Calculated properties

HfNbSiGe (space group Pmmm) by DFT-PBE → enthalpy of formation -0.34 eV atom⁻¹
monoclinic Nb2W5 (space group C2/m, monoclinic) by DFT-PBE (remark: doubtful: it includes the strain energy of another functional's geometry) → enthalpy of formation -0.02 eV atom⁻¹
CoNiIn (space group P3m1) by DFT-PBE → enthalpy of formation 0.17 eV atom⁻¹
Li4YNbO6 (space group C2) by DFT (LDA) (remark: doubtful: it includes the strain energy of another functional's geometry) → enthalpy of formation -2.90 eV atom⁻¹
tetragonal VW (space group I41/amd, tetragonal) by DFT-PBEsol → enthalpy of formation -0.06 eV atom⁻¹
trigonal Zn3S2Te (space group P3m1, trigonal) by PET-OMAD-S (machine-learned potential) → enthalpy of formation -0.62 eV atom⁻¹
SrCoSi2O6 (space group C2/c) by PBE+U → enthalpy of formation -2.93 eV atom⁻¹
orthorhombic Y3CuAg2Mg3 (space group Amm2, orthorhombic) by PET-OMAD-S (machine-learned potential) → enthalpy of formation -0.08 eV atom⁻¹
hexagonal TaLuS2 (space group P-6m2, hexagonal) by DFT-PBE → enthalpy of formation -0.97 eV atom⁻¹
monoclinic ZrSiGeO6 (space group P2, monoclinic) by DFT-PBE → enthalpy of formation -2.54 eV atom⁻¹
orthorhombic ScAlN2 (space group Imma, orthorhombic) by DFT (LDA) → enthalpy of formation -1.85 eV atom⁻¹
4H-silicon carbide, started as P63mc (form 1) by DFT-PBEsol (remark: doubtful: it includes the strain energy of another functional's geometry) → enthalpy of formation -0.27 eV atom⁻¹; vs expt.: formation enthalpy -66.6 kJ/mol (4H)